First-principles data

When rhombohedral Cu₃Mg₂Zn (R3̄m) is calculated with r²SCAN, the bulk modulus B_0 is 98 GPa.
We ran r²SCAN on trigonal Al₂DySi₂ (P3̄m1) and found that its bulk modulus B_0 is 85 GPa.
We ran r²SCAN+rVV10 on La7Ta3W4O30 (R3) and found that its bulk modulus B_0 is 123 GPa.
When Ti5Ga3 (P63/mcm) is calculated with r²SCAN+rVV10, the bulk modulus B_0 is 129 GPa.
When orthorhombic ScSe₃Y (Pnma) is calculated with r²SCAN, the bulk modulus B_0 is 67 GPa.
When α-molybdic oxide is calculated with r²SCAN+rVV10, the bulk modulus B_0 is 61 GPa.
When hexagonal TeZr₂ (P6₃/mmc) is calculated with r²SCAN, the bulk modulus B_0 is 96 GPa.
When monoclinic Ca₈Mn₁₅NaSb₁₆ (Cm) is calculated with r²SCAN+rVV10, the bulk modulus B_0 is 47 GPa.
When PdCu24Al7 (Imm2) is calculated with r²SCAN, the bulk modulus B_0 is 155 GPa.
We ran r²SCAN+rVV10 on orthorhombic Ba₃Pt₄Sb₄ (Immm) and found that its bulk modulus B_0 is 79 GPa.
When monoclinic Rb₂S₃Si (C2/m) is calculated with r²SCAN+rVV10, the bulk modulus B_0 is 21 GPa.
When monoclinic BBaNaO₃ (C2/m) is calculated with r²SCAN, the bulk modulus B_0 is 73 GPa.
We ran r²SCAN on tetragonal Cu₂HfSi₂ (I4/mmm) and found that its bulk modulus B_0 is 160 GPa.
When monoclinic Cu₃NaSb₂ (C2/m) is calculated with r²SCAN, the bulk modulus B_0 is 50 GPa.
When monoclinic ordered Gd₃Ga₀.₈₇₅Al₀.₁₂₅O₆ (Cm) is calculated with r²SCAN, the bulk modulus B_0 is 145 GPa.
We ran r²SCAN+rVV10 on RbTa(PO4)2 (C2/m) and found that its bulk modulus B_0 is 37 GPa.
When monoclinic CuSb₃Sn₂ (Cc) is calculated with r²SCAN, the bulk modulus B_0 is 49 GPa.
When tetragonal AgGaSe₃Zn (I4̄2d) is calculated with r²SCAN+rVV10, the bulk modulus B_0 is 64 GPa.
We ran r²SCAN on cubic Co₃O₈Zn₂ (P4₃32) and found that its bulk modulus B_0 is 167 GPa.
We ran r²SCAN+rVV10 on K2AuBi (Cmcm) and found that its bulk modulus B_0 is 19 GPa.
We ran r²SCAN on cubic ordered W₀.₇₅Mo₀.₂₅ (Fm3̄m) and found that its bulk modulus B_0 is 309 GPa.
We ran r²SCAN on Mg3Nb4O12F2 (R-3m) and found that its bulk modulus B_0 is 131 GPa.
When FeVTe2 (P-3m1) is calculated with r²SCAN, the bulk modulus B_0 is 63 GPa.
We ran r²SCAN+rVV10 on ErTl7 (P4/mmm) and found that its bulk modulus B_0 is 45 GPa.